{"formula": "TiNb", "sg": "Fd-3m", "xc": "PBE", "net magnetization [Bohr magnetons per atom]": 0.3}
{"formula": "Ac₃SbSe₃", "sg": "R3c", "xc": "HSEsol", "net magnetization [Bohr magnetons per atom]": 0.0}
{"formula": "Li₂TaSbO₆", "sg": "R-3", "xc": "r2SCANh", "net magnetization [Bohr magnetons per atom]": 0.0}
{"formula": "CoMnO₃(OH)", "sg": "Pm", "xc": "r²SCAN", "net magnetization [Bohr magnetons per atom]": 0.0}
{"formula": "orthorhombic barium difluoride", "sg": "Pnma", "xc": "r2SCAN+rVV10", "net magnetization [Bohr magnetons per atom]": 0.0}
{"formula": "Mn3Cr2O8", "sg": "R-3m", "xc": "r²SCAN", "net magnetization [Bohr magnetons per atom]": 1.3}
{"formula": "V2Rh3Ir3", "sg": "R-3m", "xc": "r²SCAN", "net magnetization [Bohr magnetons per atom]": 0.0}
{"formula": "tetragonal BaNi₂As₂", "sg": "I4/mmm", "xc": "PBEsol", "net magnetization [Bohr magnetons per atom]": 0.0}
{"formula": "copper iron fluoride CuFeF₆", "sg": "R-3", "xc": "r2SCAN+U", "net magnetization [Bohr magnetons per atom]": 0.4}
{"formula": "NaCu4Te2Se", "sg": "R3m", "xc": "r²SCAN", "net magnetization [Bohr magnetons per atom]": 0.0}
{"formula": "SCl₃F₃", "sg": "I-4", "xc": "r2SCAN+D4", "net magnetization [Bohr magnetons per atom]": 0.0}
{"formula": "potassium silver oxide KAgO", "sg": "I4/mmm", "xc": "PBE", "net magnetization [Bohr magnetons per atom]": 0.0}
{"formula": "Mg2Be2TeSe3", "sg": "C2", "xc": "HSE06", "net magnetization [Bohr magnetons per atom]": 0.0}
{"formula": "vanadium phosphorus trisulfide", "sg": "C2/m", "xc": "r²SCAN", "net magnetization [Bohr magnetons per atom]": 0.0}
{"formula": "Pr-Be-Al compound PrBeAl₂", "sg": "Cmcm", "xc": "r²SCAN", "remark": "4f moments left out", "net magnetization [Bohr magnetons per atom]": 0.0}
{"formula": "AgHgSbTe3", "sg": "Cc", "xc": "r2SCAN+rVV10", "net magnetization [Bohr magnetons per atom]": 0.0}
{"formula": "lithium silver arsenide Li₂AgAs", "sg": "F-43m", "xc": "r2SCAN+rVV10", "net magnetization [Bohr magnetons per atom]": 0.0}
{"formula": "barium iron hydride BaFeH₈", "sg": "I-4m2", "xc": "HSE06", "net magnetization [Bohr magnetons per atom]": 0.0}
{"formula": "Y-Pt-Tl compound Y₂PtTl", "sg": "Fm-3m", "xc": "r²SCAN", "net magnetization [Bohr magnetons per atom]": 0.0}
{"formula": "ZrIrBe", "sg": "Pnma", "xc": "r²SCAN", "net magnetization [Bohr magnetons per atom]": 0.0}
{"formula": "LiAuCl2", "sg": "R-3m", "xc": "r2SCAN+rVV10", "net magnetization [Bohr magnetons per atom]": 0.0}
{"formula": "thallium copper fluoride TlCuF₆", "sg": "P-1", "xc": "r²SCAN", "net magnetization [Bohr magnetons per atom]": 0.0}
{"formula": "(Br₂)(NH₃)₂", "sg": "R-3m", "xc": "vdW-DF2", "net magnetization [Bohr magnetons per atom]": 0.0}
{"formula": "BiMnO(AsO₄)", "sg": "P-1", "xc": "r2SCAN+U", "net magnetization [Bohr magnetons per atom]": 0.0}